Q: What does the mean of r²SCAN and BEEF-vdW give for oxygen on Pd(111) (remark: may be unconverged)?
A: The work function change at 1/4 ML is 0.55 eV.